DFT results

r2SCAN+U gives CuMnVO4 (Cmcm) a dE_g/dP of 5.2 meV/GPa, a theoretical hydrostatic deformation potential of the gap (dE_g/dlnV) of -0.63 eV, a theoretical rate of change of the minimum vertical gap with the natural logarithm of volume of -0.95 eV, a logarithmic volume derivative of the magnetic moment of 0.11 and a bulk modulus of 120 GPa.

r²SCAN predicts that YRhO3 (Pnma) has a dE_g/dP of 5.3 meV/GPa, a theoretical hydrostatic deformation potential of the gap (dE_g/dlnV) of -1.06 eV, a theoretical rate of change of the minimum vertical gap with the natural logarithm of volume of -1.06 eV and a bulk modulus of 201 GPa.

r²SCAN predicts that BaHf(BO₃)₂ (R-3) has a dE_g/dP of -0.8 meV/GPa, a theoretical hydrostatic deformation potential of the gap (dE_g/dlnV) of 0.07 eV, a theoretical rate of change of the minimum vertical gap with the natural logarithm of volume of 0.07 eV and a bulk modulus of 85.4 GPa.

r²SCAN predicts that the indium tin oxide In₄Sn₃O₁₂ (P-1) has a dE_g/dP of 44.7 meV/GPa, a theoretical hydrostatic deformation potential of the gap (dE_g/dlnV) of -8.09 eV, a theoretical rate of change of the minimum vertical gap with the natural logarithm of volume of -8.57 eV and a bulk modulus of 181 GPa.